Calculated properties

We ran rev-vdW-DF2 on r2SCAN+rVV10 geometries on the reaction As-Se + H2 → As-H + H-Se of one molecule with one As-Se bond in As2Se3 in non-crystalline form (at one 2.46 Å bond picked as typical, with the attacked As bonded to 3 Se, and the leaving Se to 1 Se and 1 As at an angle of 108° to the bond) (remark: the same calculation in r2SCAN+rVV10 missed its lab check on reaction energies; a learned potential made the glass) and found that its reaction energy relative to the gas-phase molecule and the pristine glass (negative = exothermic) is 0.47 eV.